compound, space group, theory, result
LiMg2Ga3, P-3m1, r²SCAN, "total solar absorptance of a smooth, flat surface 20 %; plasmonic FOM (−Re ε/Im ε) at 300 nm 2.03; reflectance at 300 nm 79 %; visible light transmission (VLT) at 10 nm film thickness 16 %; reflectance difference between polarizations at 300 nm 12 points"
monoclinic Nb6C5, C2/m, r²SCAN, "total solar absorptance of a smooth, flat surface 40 %; plasmonic FOM (−Re ε/Im ε) at 633 nm 0.10; reflectance at 633 nm 60 %; visible light transmission (VLT) at 10 nm film thickness 20 %; reflectance difference between polarizations at 633 nm 3 points; intermediate-to-maximum principal plasma frequency ratio 0.92"
Mg6Ta2CdC, P-3m1, r²SCAN, "total solar absorptance of a smooth, flat surface 23 %; plasmonic FOM (−Re ε/Im ε) at 532 nm 1.30; reflectance at 532 nm 78 %; visible light transmission (VLT) at 10 nm film thickness 22 %"
Th₂SeS₂, C2/m, r²SCAN, "total solar absorptance of a smooth, flat surface 66 %; visible light transmission (VLT) at 200 nm film thickness 6 %"
Na6Li2Hg, P4mm, r²SCAN, "total solar absorptance of a smooth, flat surface 9 %; plasmonic FOM (−Re ε/Im ε) at 555 nm 5.04; reflectance at 555 nm 89 %; visible light transmission (VLT) at 10 nm film thickness 69 %; reflectance difference between polarizations at 555 nm 3 points; intermediate-to-maximum principal plasma frequency ratio 0.96"
maslovite (BiPtTe), -, r²SCAN+rVV10, "total solar absorptance of a smooth, flat surface 45 %; intermediate-to-maximum principal plasma frequency ratio 1"
BaCu, P6₃/mmc, r²SCAN, "total solar absorptance of a smooth, flat surface 42 %; plasmonic FOM (−Re ε/Im ε) at 555 nm 0.76; reflectance at 555 nm 54 %; visible light transmission (VLT) at 10 nm film thickness 52 %; reflectance difference between polarizations at 555 nm 14 points; intermediate-to-maximum principal plasma frequency ratio 1"
RbIn₄, I4/mmm, r²SCAN, "total solar absorptance of a smooth, flat surface 40 %; plasmonic FOM (−Re ε/Im ε) at 300 nm 1.17; reflectance at 300 nm 65 %; visible light transmission (VLT) at 10 nm film thickness 21 %; reflectance difference between polarizations at 300 nm 3 points; intermediate-to-maximum principal plasma frequency ratio 1"
Ca2InN, Cmcm, r²SCAN, "total solar absorptance of a smooth, flat surface 52 %; visible light transmission (VLT) at 200 nm film thickness 0.0 %"
ScZrPCl₂, P3m1, r²SCAN+rVV10, "total solar absorptance of a smooth, flat surface 53 %; plasmonic FOM (−Re ε/Im ε) at 633 nm 0.00; reflectance at 633 nm 35 %"
SrGa₄, I4/mmm, r²SCAN, "total solar absorptance of a smooth, flat surface 38 %; plasmonic FOM (−Re ε/Im ε) at 350 nm 0.71; reflectance at 350 nm 66 %; visible light transmission (VLT) at 10 nm film thickness 16 %; reflectance difference between polarizations at 350 nm 8 points"
BaPtSi, P6₃/mmc, r²SCAN, "total solar absorptance of a smooth, flat surface 42 %; plasmonic FOM (−Re ε/Im ε) at 633 nm 0.50; reflectance at 633 nm 57 %; visible light transmission (VLT) at 10 nm film thickness 42 %"
ScZrTi2Ni2, Pmc21, r²SCAN, "total solar absorptance of a smooth, flat surface 44 %; plasmonic FOM (−Re ε/Im ε) at 633 nm 0.00; reflectance at 633 nm 52 %; visible light transmission (VLT) at 10 nm film thickness 24 %; reflectance difference between polarizations at 633 nm 6 points; mean interband contribution to Im ε between 800 and 2500 nm 39.5"
MgNiGe, Pnma, r²SCAN, "total solar absorptance of a smooth, flat surface 39 %; plasmonic FOM (−Re ε/Im ε) at 633 nm 0.41; reflectance at 633 nm 59 %; visible light transmission (VLT) at 10 nm film thickness 35 %; reflectance difference between polarizations at 633 nm 11 points; mean interband contribution to Im ε between 800 and 2500 nm 38.2"
hexagonal Ag2O, P-3m1, r²SCAN+rVV10, "total solar absorptance of a smooth, flat surface 49 %; plasmonic FOM (−Re ε/Im ε) at 633 nm 0.28; reflectance at 633 nm 42 %; reflectance difference between polarizations at 633 nm 7 points"
Cu₅Te₃Se₂, Pmmn, r²SCAN+rVV10, "total solar absorptance of a smooth, flat surface 55 %; plasmonic FOM (−Re ε/Im ε) at 633 nm 0.12; reflectance at 633 nm 39 %; visible light transmission (VLT) at 10 nm film thickness 66 %; reflectance difference between polarizations at 633 nm 49 points; intermediate-to-maximum principal plasma frequency ratio 0.89"
NbSn₂, Fddd, r²SCAN+rVV10, "total solar absorptance of a smooth, flat surface 45 %; plasmonic FOM (−Re ε/Im ε) at 1550 nm 0.36; reflectance at 1550 nm 72 %; reflectance difference between polarizations at 1550 nm 11 points"
SrGaAl, P6₃/mmc, r²SCAN, "total solar absorptance of a smooth, flat surface 52 %; plasmonic FOM (−Re ε/Im ε) at 300 nm 0.31; reflectance at 300 nm 53 %; visible light transmission (VLT) at 10 nm film thickness 47 %; reflectance difference between polarizations at 300 nm 16 points; intermediate-to-maximum principal plasma frequency ratio 1"
Ba2HgGe2, Cmmm, r²SCAN, "total solar absorptance of a smooth, flat surface 57 %; plasmonic FOM (−Re ε/Im ε) at 555 nm 0.00; reflectance at 555 nm 42 %; visible light transmission (VLT) at 10 nm film thickness 34 %; reflectance difference between polarizations at 555 nm 18 points; intermediate-to-maximum principal plasma frequency ratio 0.75"
TiAl₂, I4₁/amd, r²SCAN, "total solar absorptance of a smooth, flat surface 43 %; plasmonic FOM (−Re ε/Im ε) at 300 nm 0.00; reflectance at 300 nm 45 %; visible light transmission (VLT) at 10 nm film thickness 23 %"
Tl₃NbMo₂S₆, P6̄2m, r²SCAN, "total solar absorptance of a smooth, flat surface 55 %; plasmonic FOM (−Re ε/Im ε) at 633 nm 0.00; reflectance at 633 nm 34 %; visible light transmission (VLT) at 10 nm film thickness 37 %"
PtBeSi, F4̄3m, r²SCAN, "total solar absorptance of a smooth, flat surface 16 %; plasmonic FOM (−Re ε/Im ε) at 633 nm 3.73; reflectance at 633 nm 89 %; visible light transmission (VLT) at 10 nm film thickness 50 %; reflectance difference between polarizations at 633 nm 0 points; intermediate-to-maximum principal plasma frequency ratio 1"
LuPdPb, P6̄2m, r²SCAN, "total solar absorptance of a smooth, flat surface 42 %; plasmonic FOM (−Re ε/Im ε) at 633 nm 0.00; reflectance at 633 nm 64 %; visible light transmission (VLT) at 10 nm film thickness 25 %"
PdSbTe, P213, r²SCAN, "total solar absorptance of a smooth, flat surface 43 %; plasmonic FOM (−Re ε/Im ε) at 300 nm 0.54; reflectance at 300 nm 55 %; visible light transmission (VLT) at 10 nm film thickness 20 %; reflectance difference between polarizations at 300 nm 0 points"